Simulation summary

With DFT-PBEsol, we obtain for Sr₂TiO₃F₂ in P4/nmm an average electron effective mass of 0.82 m_e.

Calculations on La₃In₅ in Cmcm with PET-OMat-S (machine-learned potential) yield a polycrystalline shear modulus in the Voigt-Reuss-Hill approximation of 14.83 GPa, an E_VRH of 40.46 GPa and a Poisson's ratio from the Hill-averaged bulk and shear moduli of 0.364.

Calculations on the (110) facet of BaSrPt in F4̄3m (21.0 Å slab) with r2SCAN+SOC (remark: doubtful) yield a work function of 2.35 eV.

With SevenNet-l3i5 (machine-learned potential), we obtain for a sheet of ZrTiS2Se2 (remark: doubtful: the cell and its end members may not have kept one structure) an enthalpy of mixing from the two-dimensional end members TiSSe and ZrSSe of the same structure type of 22.44 meV atom⁻¹.

Calculations on neutral Au on the Al site in Au₂Al in I4₁/amd (Au-rich environment, 30 atoms per supercell) with DFT-r2SCAN yield a formation enthalpy of 0.25 eV.

With DFT-HSE06, we obtain for Al substituting for Si (next to 6 Pt and 3 Zr) in Zr3Pt4Si4 in C2/m (1 in 12) (remark: doubtful: it includes the strain energy of another functional's geometry) a substitutional energy of -0.23 eV.

Calculations on a neutral Cu vacancy (next to 10 Cu and 2 Zn) in Cu7Zn in Fm-3m (32-atom cell) with DFT-r2SCAN yield a DOS near EF (about ±0.4 eV) of 0.291 states/eV per atom.

With HLE16, we obtain for substitutional Ir on the Pb site (site 1 of 2) in Pb₃O₄ in Pbam (1 out of 12) a total magnetization of the cell of 0.997 μB and a maximum site-projected spin moment of 0.620 μB.

With DFT-HSE06, we obtain for a (100) film of Sc₂Co₂Zn (roughly 10 angstroms thick, using the ordered phase's crystallographic axes, outermost cobalt atoms replaced by nickel) a work function of 3.64 eV.

Calculations on the (010) facet of Ti₃Ge in Cmcm (9.1 Å slab) with DFT-HSE06 (remark: doubtful: it includes the strain energy of another functional's geometry) yield a surface energy per unit area of 1.90 J m-2.

With r2SCAN+D3(BJ), we obtain for substitutional Mg on the Al site in AgAlSSe in I2₁2₁2₁ (1 out of 8) a substitutional energy of 0.71 eV.

Calculations on the (112̄0) facet of Rb₂LiCoCl₆ in P3̄m1 (6.8 Å slab) with vdW-DF3-opt2 (remark: doubtful: it includes the strain energy of another functional's geometry) yield a surface energy per unit area of 0.26 J m-2.

With DFT-PBEsol, we obtain for La₃YPo₄ in Pm3̄m an E_form of -1.17 eV per atom.

Calculations on CaCuO₂ in Cmmm with SCAN+rVV10 yield a DOS near EF (about ±0.4 eV) of 0.265 states/eV per atom.

Calculations on a neutral Al vacancy (site 5 of 6) in ScGaAl6N8 in Pm (32-atom cell, from the pure elements) with DFT-r2SCAN yield a formation enthalpy of 9.31 eV.

Calculations on substitutional Se on the Cl site (site 2 of 4) in GaAlCl₄ in P2₁/c (1 out of 16) with r2SCAN+rVV10 yield a calculated width of the largest electronic gap close to EF of 2.582 eV and a calculated HOMO-LUMO energy gap ΔEHL of 0.906 eV.